tetragonal barium gold tin germanide Ba2Au3Sn4Ge (P-4m2, no. 115) | r2SCAN | dNN(Au–Sn) 2.73 Å | dNN(Sn–Ge) 2.81 Å | dNN(Ba–Au) 3.65 Å
tetragonal lithium thallium telluride LiTlTe2 (I-42d, no. 122) | r2SCAN+rVV10 | dNN(Li–Te) 2.73 Å | dNN(Tl–Te) 2.86 Å
rhombohedral sodium neptunium selenide NaNpSe2 (R-3m, no. 166) | r2SCAN+rVV10 | dNN(Np–Se) 2.95 Å | dNN(Na–Se) 3.03 Å
tetragonal barium rhodium platinum antimonide Ba2RhPt3Sb4 (P-4m2, no. 115) | r2SCAN | dNN(Pt–Sb) 2.70 Å | dNN(Rh–Sb) 2.70 Å | dNN(Ba–Rh) 3.54 Å
tetragonal Ca8Zn3CoSi8O28 (P-4, no. 81) | r2SCAN+U | dNN(Si–O) 1.60 Å | dNN(Zn–O) 1.93 Å | dNN(Co–O) 1.95 Å | dNN(Ca–O) 2.38 Å
HfNbGaC (P-3m1) | r2SCAN | dNN(Nb–C) 2.20 Å | dNN(Hf–C) 2.25 Å | dNN(Nb–Ga) 2.85 Å
orthorhombic cesium neptunium selenide Cs2Np2Se5 (Cmce, no. 64) | r2SCAN+rVV10 | dNN(Np–Se) 2.85 Å | dNN(Cs–Se) 3.56 Å
rhombohedral radium vanadium selenide Ra3V2Se8 (R-3m, no. 166) | r2SCAN+rVV10 | dNN(V–Se) 2.25 Å | dNN(Ra–Se) 3.26 Å
orthorhombic silver copper platinum oxide AgCuPtO4 (Imma, no. 74) | r2SCAN+U | dNN(Cu–O) 1.95 Å | dNN(Pt–O) 2.00 Å | dNN(Ag–O) 2.22 Å
trigonal thallium nickel indium fluoride TlNiInF6 (P312, no. 149) | r2SCAN+U | dNN(Ni–F) 2.02 Å | dNN(In–F) 2.09 Å | dNN(Tl–F) 2.79 Å
CsNi(CN)2Cl (I4/mmm) | r2SCAN | dNN(C–N) 1.16 Å | dNN(Ni–C) 1.83 Å | dNN(Ni–N) 2.02 Å | dNN(Ni–Cl) 2.47 Å | dNN(Cs–Cl) 3.56 Å
rhombohedral gold tin telluride AuSn3Te4 (R3m, no. 160) | r2SCAN+rVV10 | dNN(Au–Te) 2.68 Å | dNN(Sn–Te) 2.98 Å